Calculated properties

DFT-LDA run on WMo2TiSe8 (P3m1), +3.6% uniaxial strain along [11-20], other dimensions held finished: density of states within about 0.4 eV of the Fermi level = 0.168 states/eV per atom
DFT (PBEsol) run on MgCd3Zn2S6 (P3m1), biaxially strained by -3% in the (11-20) plane, cell otherwise fixed finished: electron effective mass = 0.18 electron masses